According to PET-OMat, harmonic, on a structure that the potential relaxed and DFT didn't, Fe2 Ir1 Ni2 (space group I4/mmm, no. 139) has a lowest Γ-point optical phonon frequency from a machine-learned potential (negative if imaginary) of 121 1/cm, a highest Γ-point phonon frequency without LO-TO splitting (machine-learning potential) of 266 1/cm, a MLIP-predicted frequency of the softest cell-doubling mode (negative for an unstable mode) of -66 1/cm, a largest imaginary phonon frequency from a machine-learning potential (given as negative, 0 if none) of -66 1/cm and a highest phonon frequency from a machine-learned interatomic potential of 285 1/cm.
According to diffusion Monte Carlo on cohesion (with LDA's fixed nodes, against r²SCAN), Ca1 N2 Si1 (space group I4̄2d, no. 122) has a DMC correction to the cohesive energy of -0.03 eV/atom.
According to r2SCAN, Au4 S3 Sr1 (space group P2₁/m, no. 11) has a V/N of 24.0 A^3/atom.
At the r2SCAN level, Al3 Mg2 Mn1 (space group Pmna, no. 53) shows a magnetization M of 0.00 μB per atom.
According to r2SCAN, Mo3 Os1 Re1 Ta3 (space group Ia3̄, no. 206) (along: 1 0 0) has an ideal tensile strength along ⟨100⟩ of 41.4 GPa and a tensile strain at maximum stress of 32 %.
At the HSE06 level, Ag1 Nb1 O4 Sr1 (space group Cccm, no. 66) shows a formation energy from the elements of -2.36 eV/atom.
According to r2SCAN, Ag3 Hf1 O5 Rh1 (space group Cmc2₁, no. 36) has a formation energy from the elements of -1.41 eV/atom.
At the r²SCAN+rVV10 level, Pd1 Sb3 V3 (space group P2₁, no. 4) shows a maximum atomic magnetic moment μ_max of 2.02 μB, a saturation magnetization of 0.00 T and a modulus of the electron spin polarization P(EF) of 0.00 %.
At the r2SCAN level, the (11-2) surface of ZrNb3Mn8 (space group Cm) shows a γ_surf of 2.45 J/m².
At the r²SCAN+rVV10 level, MnP-type FeAs shows a volumetric mass density of 7.87 g/cm3, an E_coh per atom of 4.13 eV/atom and a density of states at the Fermi level of 0.076 per eV per atom. When it is measured, the density is 7.83 g/cm³.
At the PBEsol+DMFT at 600 K with a fixed double counting, paramagnetic level, In1 Ni2 Pd4 (space group Cmmm, no. 65) (double counting: fixed, bands: pbesol, kelvin: 600) shows a paramagnetic DMFT band gap of 0.0 eV, a mass renormalisation factor within DMFT of 2.30, a Sommerfeld constant per formula unit calculated within DMFT of 62.8 mJ/(mol K²), a largest long-time local moment (z component, paramagnetic DMFT) of 0.58 μB and a max. local √⟨m_z²⟩ (DMFT) of 1.06 μB.
At the r²SCAN+rVV10 level, Mo1 N1 O7 Se1 (space group P1̄, no. 2) shows a volumetric mass density of 3.54 g/cm3, an energy relative to competing phases of 33 meV/atom and an E_coh per atom of 4.44 eV/atom.
According to r2SCAN, Co2 H1 Mn1 O6 (space group Cm, no. 8) has a volumetric mass density of 5.37 g/cm3, an energy relative to competing phases of 18 meV/atom and an E_coh per atom of 4.62 eV/atom.
At the r2SCAN level, Mn2 S5 Sc2 (space group P2/m, no. 10) shows a V/N of 20.2 A^3/atom.
At the r2SCAN level, Al1 Ga1 Ge1 Mn1 Sm1 (space group P4/nmm, no. 129) (remark: 4f moments left out) shows a magnetization M of 0.00 μB per atom.
At the r2SCAN level, Co3 Mo4 Si5 (space group Amm2, no. 38) shows a V/N of 12.2 A^3/atom.